GFN1-xTB (tight binding) gives Sb(Si) (next to 4 Si) in Si3C (P-4m2) (3.33% Sb doping) an electronic DOS in a window of about ±0.4 eV centered on the Fermi energy of 0.079 states/eV per atom.
PBE+SOC predicts that an atomically thin sheet of ReMoV2S8 (remark: doubtful) has an electronic DOS in a window of about ±0.4 eV centered on the Fermi energy of 0.298 states/eV per atom.
LAK predicts that Ru substituting for Ni in CoNi3Si8 (Pm-3m) (1 in 12) (remark: doubtful) has an electronic DOS in a window of about ±0.4 eV centered on the Fermi energy of 0.140 states/eV per atom.
GGA-PBE gives a neutral Se interstitial in rhombohedral Cr2Se3 (R-3) (30-atom cell) an electronic DOS in a window of about ±0.4 eV centered on the Fermi energy of 0.302 states/eV per atom, a near-E_F spin polarization of 76.85 %, a M_tot per cell of 36 μB and a highest spin moment of any atom of 3.096 μB.
SCAN predicts that Mg(Zn) in Mn2ZnSe4 (I4_1/amd) (site fraction 1/4) has an electronic DOS in a window of about ±0.4 eV centered on the Fermi energy of 0.343 states/eV per atom, a near-E_F spin polarization of 99.35 %, a M_tot per cell of 32 μB and a highest spin moment of any atom of 4.041 μB.
GGA-PBEsol predicts that hcp aluminum has an electronic DOS in a window of about ±0.4 eV centered on the Fermi energy of 0.413 states/eV per atom.
GGA-PBE predicts that neutral Si(C) (site 8 of 8) in MoSi3C4 (Cm) (periodic cell with 32 atoms) has an electronic DOS in a window of about ±0.4 eV centered on the Fermi energy of 0.229 states/eV per atom.
LDA gives Ti3NbC4 (R-3m) an electronic DOS in a window of about ±0.4 eV centered on the Fermi energy of 0.256 states/eV per atom.
LDA gives Cu(Pd) in ThCr2Si2-type Pd2LaAs2 (site fraction 1/10) an electronic DOS in a window of about ±0.4 eV centered on the Fermi energy of 0.351 states/eV per atom.
GGA-PBEsol predicts that Nb3TaC4 (Pm-3m) has an electronic DOS in a window of about ±0.4 eV centered on the Fermi energy of 0.343 states/eV per atom and an alloy formation enthalpy from the Fm-3m parent compounds TaC and NbC of -2.503 meV/atom.
SCAN predicts that Ti3CN2 (P-3m1) has an electronic DOS in a window of about ±0.4 eV centered on the Fermi energy of 0.359 states/eV per atom.
GGA-PBEsol predicts that N(C) (site 2 of 2) in Si2CGe (P3m1) (site fraction 1/8) has an electronic DOS in a window of about ±0.4 eV centered on the Fermi energy of 0.201 states/eV per atom.
LDA predicts that neutral V(Ti) (site 1 of 4) in Ti4ZrHf3Si8 (Pm) (periodic cell with 32 atoms) has an electronic DOS in a window of about ±0.4 eV centered on the Fermi energy of 0.441 states/eV per atom.
rev-vdW-DF2 gives In(Nb) (site 2 of 2) in MoWNb2S8 (Pmm2) (site fraction 1/4) (remark: doubtful: the cells may differ in a second way, such as a distortion that only some of them made, so their differences needn't come from the stated change) an electronic DOS in a window of about ±0.4 eV centered on the Fermi energy of 0.292 states/eV per atom.
r²SCAN gives a neutral Al vacancy in AlBSb2 (R3m) (28-atom cell) an electronic DOS in a window of about ±0.4 eV centered on the Fermi energy of 0.184 states/eV per atom.
GGA-PBE gives neutral V(Hf) in Ta3Hf2C5 (C2/m) (periodic cell with 30 atoms) an electronic DOS in a window of about ±0.4 eV centered on the Fermi energy of 0.234 states/eV per atom.
PBE+D3(BJ) gives As(S) (site 1 of 5) in W2Nb2S5Se3 (P3m1) (site fraction 1/15) an electronic DOS in a window of about ±0.4 eV centered on the Fermi energy of 0.393 states/eV per atom.
r²SCAN+D3(BJ) predicts that N substituting for O in alpha-SnO (P4/nmm) (25% N) has an electronic DOS in a window of about ±0.4 eV centered on the Fermi energy of 0.176 states/eV per atom.
TPSS predicts that neutral V(Ge) (site 3 of 11) in PbGe11 (P3m1) (periodic cell with 48 atoms) (remark: doubtful) has an electronic DOS in a window of about ±0.4 eV centered on the Fermi energy of 0.207 states/eV per atom.
PW91 predicts that Ag(Ir) in Rh2Ir (P-3m1) (biaxially strained by -1.6% in the (0001) plane ({111} in cubic notation), 11.1% replaced by silver) has an electronic DOS in a window of about ±0.4 eV centered on the Fermi energy of 1.280 states/eV per atom.
LAK gives Sb(Ti) in SnTiSe4 (P-3m1) (site fraction 1/4) an electronic DOS in a window of about ±0.4 eV centered on the Fermi energy of 0.166 states/eV per atom.
revTPSS gives Nb substituting for Mo in C15 ZrMo2 (Fd-3m) (25% Nb) an electronic DOS in a window of about ±0.4 eV centered on the Fermi energy of 0.771 states/eV per atom.
GGA-PBE gives NbTiHfN3 (C2) an electronic DOS in a window of about ±0.4 eV centered on the Fermi energy of 0.375 states/eV per atom.
GGA-PBEsol gives A15 IrNb3 an electronic DOS in a window of about ±0.4 eV centered on the Fermi energy of 0.757 states/eV per atom.